Crystal; System; Theory; Remark; Nuclear quadrupole coupling constant C_Q of ¹⁷O [MHz]
amorphous InGaZnO4 of low density (5.53 g/cm³); "O atom (bonded to 1 In and 2 Ga; 3.96 Å from the defect) at interstitial H (charge -1; as a hydroxyl; nearest metals Ga at 2.3 Å, Ga at 2.4 Å, Ga at 3.0 Å, Ga at 3.0 Å and Ga at 3.1 Å)"; LAK on r2SCAN geometries; "such values missed their lab check; a learned potential made the glass; metals trap two of the electrons, and in HSE06 such forms are almost never as stable as charge +1; includes a lasting rearrangement of the glass"; 5.31